Computed values

interstitial molecular O2 in amorphous indium zinc oxide (In:Zn = 1:1), at a void-edge site hosting molecular O2 (S = 1) at q = 0, neither O coordinated to a metal, EF = EC, O2 gas reference
functional: DFT (r2SCAN)
remark: a learned potential made the glass; not checked against measurements, and a related check on crystals missed; without dispersion; one site in one model
formation energy (charge 0): 0.51 eV
formation energy (charge -1): 0.70 eV
formation energy (charge -2): 0.77 eV

a-Si3N4, one He atom, at one supercell's bottleneck, ringed by 4 Si and 4 N atoms and centred 1.39 Å from the nearest atom of the empty host, with a closest He–N contact of 2.04 Å
functional: rev-vdW-DF2 on r²SCAN+rVV10 geometries
remark: not checked against measurements; a learned potential made the glass
barrier to permeation (highest point of the easiest path through the glass, relative to the free gas): 2.25 eV
barrier to diffusion (highest point of the easiest path through the glass, relative to the lowest site): 2.11 eV

O vacancy with added H near the amorphous Al2O3/amorphous InGa3Zn2O8 interface, 4.9 Å from interface 1 on the amorphous InGa3Zn2O8 side
functional: hybrid DFT (HSE06)
remark: one site in one model; the passivant doesn't stay bonded at the defect
net spin moment (charge state +2): 1 μB
length of the H atom's shortest bond, to O (charge state +2): 0.976 Å
intrinsic atomic orbital (IAO) charge of the H atom (charge state +2): 0.37 e
largest Hirshfeld spin of one atom, on In (charge state +2): 0.39 μB

non-resonant production of the fragment ion pair C⁺ + OH⁻ by electron impact on gaseous C(OH)
functional: r²SCAN-D4//ωB97X-D3(BJ)
remark: not checked against measurements
thermochemical threshold energy at 0 K: 15.61 eV

a-InGaZnO (In:Ga:Zn = 2:1:1), O atom (of a hydroxyl; neighbours Zn at 2.01 Å (which has 4 O), In at 2.29 Å (6 O), In at 2.40 Å (5 O); H at 0.993 Å; 0.99 Å from the defect) at interstitial H (charge +1; as a hydroxyl; nearest metals Zn at 2.3 Å, Zn at 2.3 Å, In at 2.6 Å, Ga at 2.8 Å and In at 3.0 Å), broadening width 1 eV, energies corrected to reproduce the experimental peak in ZnO
functional: LAK with a full core hole on r²SCAN geometries
remark: such values missed their lab check; a learned potential made the glass
onset of the O K-edge absorption (where the cross-section reaches 0.25 Mb): 533.45 eV
centroid of the O K-edge absorption (over 528 to 548 eV): 538.98 eV
peak energy of the O K-edge absorption (1st of 2 peaks): 535.4 eV
peak energy of the O K-edge absorption (2nd of 2 peaks): 539.3 eV

the gas-phase reaction Ta(NEt)(OtBu)3 → Ta(NEt)(OtBu)2 + OtBu
functional: a collision-limit estimate on ωB97M-V//PBE0-D3(BJ)
remark: not checked against measurements
log10 of an upper bound on the high-pressure rate constant in s⁻¹ (200 °C): -32.5
log10 of an upper bound on the high-pressure rate constant in s⁻¹ (300 °C): -23.1
log10 of an upper bound on the high-pressure rate constant in s⁻¹ (400 °C): -16.5

the reaction Ir(CH2CHCHCH2)(Cp)* → Ir(Cp)* + CH2CHCHCH2* on Ir(211)
functional: harmonic transition-state theory on r²SCAN+rVV10//rev-vdW-DF2
remark: the same calculation in rev-vdW-DF2 missed its lab check on barriers
log10 of the forward rate constant in s⁻¹ (200 °C): 11.9
log10 of the forward rate constant in s⁻¹ (300 °C): 12.1
log10 of the forward rate constant in s⁻¹ (400 °C): 12.3
log10 of the backward rate constant in s⁻¹ (300 °C, per site at unit coverages): -4.8
log10 of the reaction probability per collision from the gas (300 °C): 0.0

Co (P6_3/mmc), decohesion at a (0001) layer of nickel atoms substituting for cobalt, Γ_Ni = 4.78 nm⁻² (1 per 4 primitive 2D cells), cell charge q = 0, cleaved between atomic planes spaced by 1.98 Å
functional: r²SCAN on rescaled PBEsol geometries
remark: not checked against measurements
change in the rigid work of separation per Ni atom (from the pure crystal's): -0.01 eV
peak traction (in rigid separation, estimated at PBEsol's peak opening): 34.0 GPa
relative change in the peak traction (from the pure crystal's, estimated at PBEsol's peak opening): -2.2 %

gaseous MoO2(OH), name: hydroxodioxomolybdenum
functional: CCSD(T)//ωB97X-D3(BJ)
remark: not checked against measurements
vertical ionization energy: 9.13 eV
adiabatic ionization energy: 8.92 eV
vertical electron affinity: 1.68 eV
adiabatic electron affinity: 1.96 eV
anion vertical detachment energy: 2.00 eV

elementary step SiI3OC(CH3)(CHC(CH3)(O))* → SiI2OC(CH3)(CHC(CH3)(O))* + I* over the Si-terminated NiSi2(111) slab
functional: RPBE//rev-vdW-DF2
energy of the transition state relative to the gas-phase reactant: 0.43 eV

Al2Ca (Fd-3m), off-stoichiometric, +0.2 at.% Al
functional: RPBE + dilute-defect thermodynamics
remark: the same calculation in r2SCAN missed its lab check on diffusion in compounds; a lower path may exist
effective activation energy at 300 °C of diffusion by the Ca interstitial, formation plus migration: 5.73 eV

gas-phase reaction CuCl(OH2) → CuCl + H2O
functional: r²SCAN-D4//PBE0-D3(BJ)
remark: this method missed its lab check
bond dissociation enthalpy at 298 K: 130.9 kJ/mol

beta-Ga2O3, Mg_Ga defect, at the Ga site with 6 O neighbors (average distance 2.00 Å), spin moment 2 μB in the +1 charge state and 1 μB in the 0 charge state, with the 0 charge state in a metastable structure
functional: DD-r²SCAN
remark: the host also self-traps holes; such values missed their lab check
vertical photoionization energy (hole release from charge +1): 2.43 eV

Zr_Ni defect 4.0 Å beneath the Ni/Si-terminated (111) surface of NiSi, cell edges b₀ < a₀ < c₀
functional: BEEF-vdW on rescaled rev-vdW-DF2 geometries
remark: the same calculation in rev-vdW-DF2 missed its lab check on pure metals; metastable, as a structure with a displaced host atom lies lower
substitution energy (Zr taken from solid Zr, Ni returned to ferromagnetic solid Ni): 1.81 eV

dried amorphous SiO2, with strained, exposed Si and 1.4 free OH per nm², MoCl5 adsorbed on a full inhibitor layer of aniline (bound by aniline → C6H6N* + H*; 1.4 per nm²), 1.45 nm² cell
functional: r²SCAN+rVV10
remark: not checked against measurements; one patch of a glass that a learned potential made; the slab has a lower form
molecular adsorption energy (negative if bound): -1.15 eV

the gas-phase dissociative electron attachment e⁻ + GeH2(NH2)2 → GeH(NH2)2⁻ + H
functional: B2GP-PLYP-D3(BJ)//ωB97X-D3(BJ)
remark: not checked against measurements
thermochemical threshold energy at 0 K: 2.02 eV

wurtzite GaN with 25% Be and 25% Sn on the cation sublattice, zero stress, one Ga24Be12Sn12N48 special quasirandom structure (SQS), single-domain
functional: hybrid DFT (HSE06)
remark: the same calculation in r2SCAN+rVV10 missed its lab check
piezoelectric constant d33: 4.3 pm/V
piezoelectric constant d31: -2.0 pm/V
piezoelectric constant d15: -2.3 pm/V
piezoelectric constant d33,f of a clamped film (along c): 3.19 pm/V

amorphous InGaZnO4, O atom (bonded to 2 In and 1 Ga; 3.34 Å from the defect) at an O vacancy holding one H (charge -1; as H on metal; the missing O was bonded to 3 In and 1 Ga; nearest metals Ga at 2.0 Å, Ga at 2.2 Å, In at 2.3 Å, In at 2.3 Å and In at 2.9 Å)
functional: DFT (r2SCAN)
remark: not checked against measurements; a learned potential made the glass; metals trap two of the electrons, and in HSE06 such forms are almost never as stable as charge +1; includes a lasting rearrangement of the glass; without the cell's charged background, about 0.2 eV higher per unit of positive charge; with the core hole its sign may differ
initial-state O 1s binding-energy shift (relative to its element's mean in the defect-free film): -0.26 eV
initial-state O 1s binding-energy shift (relative to the same atom without the defect): 0.09 eV

a-InGaZnO (In:Ga:Zn = 2:3:1), Ga atom (neighbours O at 1.84, 1.87, 1.88 and 1.88 Å; nearest metal Ga at 3.23 Å; 4.31 Å from the defect) at an O vacancy holding one H (charge 0; as H on metal; the missing O was bonded to 2 In and 2 Ga; nearest metals In at 1.7 Å, Zn at 1.8 Å, Ga at 2.2 Å, Ga at 3.2 Å and Ga at 3.6 Å)
functional: HSE06 on r²SCAN geometries
remark: not checked against measurements; a learned potential made the glass; it may ionize in a larger cell; this method's Ga and In couplings were 30 to 70% too small in two measured radicals; the isotropic part lacks core polarization; this form is never the stable one in HSE06
isotropic ⁶⁹Ga hyperfine coupling: 97.0 MHz
principal ⁶⁹Ga hyperfine value (smallest in size): 94.0 MHz
principal ⁶⁹Ga hyperfine value (middle in size): 94.0 MHz
principal ⁶⁹Ga hyperfine value (largest in size): 103 MHz

butanal adsorbed on W(110), with half a layer of O in threefold hollows (2×1), adsorbed as the whole molecule, 0.88 per square nanometre
functional: r²SCAN+rVV10
deformation energy of the surface: 0.29 eV
deformation energy of the adsorbate: 2.71 eV
interaction energy of the deformed adsorbate and surface: -4.87 eV
nonlocal dispersion term of the adsorption energy: -0.51 eV

Si vacancy near the HfO2/Si(001) interface, 3.1 Å into the Si from interface 1, the upper (001) face of Si against HfO2, at a site bonded to 4 Si, Fermi level at the VBM of Si, against Si
functional: DFT (r2SCAN)
remark: one site in one model; not checked against measurements
formation energy (charge -1): 4.21 eV
formation energy (charge -2): 4.98 eV

diamond cubic Si (Fd-3m), interstitial Ti, charge +2, spin 1, about C3v symmetry, nucleus: Ti with 10 Si at 2.48 to 2.81 Å, part of the defect and with the most spin
functional: PBEsol on HSE06 geometries
net spin on the atom (in its Voronoi cell): 0.918 electrons

gas-phase reaction [TaF5]2 → 2 TaF5
functional: a collision-limit estimate on r²SCAN-D4//PBE0-D3(BJ)
remark: not checked against measurements
log10 of an upper bound on the high-pressure rate constant in s⁻¹ (200 °C): 7.5
log10 of an upper bound on the high-pressure rate constant in s⁻¹ (300 °C): 9.4
log10 of an upper bound on the high-pressure rate constant in s⁻¹ (400 °C): 10.8

t-ZrO2 (101) slab in vacuum (P42/nmc, 6 cation layers), 2 La on Zr sites and 1 O vacancy per 45 Å² cell, dopants in the innermost layers, clean surfaces, indices of the 3.6 × 3.6 × 5.2 Å bulk cell
functional: one-shot HSE06 on r²SCAN+rVV10 orbitals and geometries
remark: not checked against measurements; the doped film is only metastable; the k-mesh can miss a band edge
ionisation energy (face with the higher vacuum level): 7.89 eV
ionisation energy (face with the lower vacuum level): 7.40 eV
electron affinity (face with the higher vacuum level): 2.94 eV
electron affinity (face with the lower vacuum level): 2.45 eV
calculated band gap (counting any surface states): 4.95 eV

gas-phase reaction Rh(C5Me5)(CO)2 → Rh(CO)2 + C5Me5
functional: a collision-limit estimate on r²SCAN-D4//PBE0-D3(BJ)
remark: not checked against measurements
log10 of an upper bound on the high-pressure rate constant in s⁻¹ (200 °C): -17.2
log10 of an upper bound on the high-pressure rate constant in s⁻¹ (300 °C): -10.5
log10 of an upper bound on the high-pressure rate constant in s⁻¹ (400 °C): -5.8

amorphous In-Ga-Zn oxide (In:Ga:Zn = 4:2:3), Zn atom (bonded to 5 O; 3.33 Å from the defect) at interstitial H (charge -1; as H on metal; nearest metals Ga at 1.6 Å, Zn at 2.0 Å, In at 2.7 Å, Zn at 3.0 Å and Zn at 3.3 Å)
functional: LAK on r²SCAN geometries
remark: such values missed their lab check; a learned potential made the glass; usually not the lowest form at this charge
quadrupole coupling C_Q of ⁶⁷Zn: -22.8 MHz

the reaction C2H5* → C2H4* + H* on Si-terminated PtSi(011) (axes b < a < c)
functional: r²SCAN+rVV10//rev-vdW-DF2
remark: not checked against measurements
reaction energy (each species adsorbed separately): -0.30 eV

gas-phase dissociative ionization e⁻ + AlMe(SH) → Al(SH)⁺ + CH3 + 2 e⁻
functional: PBE0-D3(BJ)//ωB97X-D3(BJ)
remark: not checked against measurements
thermochemical threshold energy at 0 K: 10.26 eV

hydroxylated α-Al2O3(0001) surface with 15.3 bridging OH groups per nm², band of the bend of OH bonded to two Al (mixed with the bend of OH bonded to two Al and Hf; the 3rd highest in wavenumber of 4 such; 5 modes per cell) at the reacting site after the step O-H* + O-HfCl3* → (O)2HfCl2* + HCl (earlier: HfCl4 binds at O-H and loses Cl as HCl), simulation cell of 1.4 nm²
functional: DFT (PBEsol)
remark: such values missed their lab check in r2SCAN+rVV10; the product may have lower forms; less sure, as it couples to atoms that were held
harmonic wavenumber (intensity-weighted mean): 805 cm-1

gas-phase reaction Zr(vinyl)(NMe2)3 → ZrH(NMe2)3 + C2H2
functional: ωB97M(2)//PBE0-D3(BJ)
remark: not checked against measurements
activation enthalpy at 298 K (one step): 184.9 kJ/mol

SnO2 (P42/mnm) with S on 2.08% of the O sites (1.1×10²¹ cm⁻³), periodic array of neutral dopants, at the undoped r2SCAN lattice, site symmetry m, no spin-orbit coupling
functional: LAK on r²SCAN geometries
remark: not checked against measurements; another form is close in energy, and other methods may prefer it; the valence band edge is ill-defined
calculated mean energy of the S p level in the gap (above the valence band edge): 0.27 eV
calculated bottom of the S p level in the gap (above the valence band edge): 0.24 eV
calculated top of the S p level in the gap (above the valence band edge): 0.31 eV
filling of the S p level in the gap: 100 %
share on S of the S p level in the gap: 44 %

single N-for-O substitution in an amorphous oxide with cation composition In:Ga:Zn = 5:1:6, O site with Ga–O = 1.84 Å and In–O = 2.06, 2.16 Å before defect formation
functional: HSE06 (relaxed in HSE06)
remark: a learned potential made the glass; not checked against measurements, and a related check on crystals missed; one site in one model
reaction energy of filling the O vacancy (negative if favourable) (from ½N2, charge 0 when empty and -1 when filled, Fermi level at the conduction band minimum): 1.31 eV
reaction energy of filling the O vacancy (negative if favourable) (from ½N2, charge +2 when empty and -1 when filled, Fermi level at the conduction band minimum): 0.53 eV